Computed values

3C-SiC (space group F-43m), Zn on Si's site, 3C polytype, charge -1, spin 1/2, about C3v symmetry, nucleus: C with 3 Si at 1.86 Å and 1 Zn at 2.19 Å, with the most spin by HSE06 => ¹³C hyperfine tensor eigenvalue with the smallest absolute value 7.39 MHz, ¹³C hyperfine principal value A_2 (intermediate in magnitude) 7.39 MHz, A(¹³C) principal value (largest in magnitude) 151 MHz, core spin-polarisation contribution to the ¹³C Fermi contact term -55.3 MHz
C (space group Fd-3m), W on C's site, charge +1, spin 1/2, about D2d symmetry, nucleus: C with 4 C at 1.52 to 1.54 Å, 5.06 Å from the atom with the most spin, mean of 8 alike by HSE06 => ¹³C hyperfine tensor eigenvalue with the smallest absolute value 1.14 MHz, ¹³C hyperfine principal value A_2 (intermediate in magnitude) 1.22 MHz, A(¹³C) principal value (largest in magnitude) 1.69 MHz, core spin-polarisation contribution to the ¹³C Fermi contact term -0.02 MHz